Calculated properties

Formula, Space group, System, Theory, Remark, Defect formation energy [eV]
CdHg4S5, I-4m2, "neutral Hg interstitial, 30-atom cell, from the pure elements", r²SCAN, doubtful: it includes the strain energy of another functional's geometry, 2.47
orthorhombic barium lead zirconium oxide BaPbZr₂O₆, Amm2, "neutral vacant oxygen site (site 4 of 4), 30-atom supercell, referenced to the pure elements", LDA, doubtful: it includes the strain energy of another functional's geometry, 5.43
orthorhombic ordered Sc₀.₇₅In₀.₂₅N, Cmmm, "neutral vacant nitrogen site (next to 2 In and 4 Sc), 32-atom supercell, referenced to the pure elements", MACE-MPA-0 (machine-learned potential), -, 2.50
monoclinic Al₃PAsSb, Cm, "neutral vacant antimony site, 36-atom supercell, referenced to the pure elements", PBEsol, -, 3.06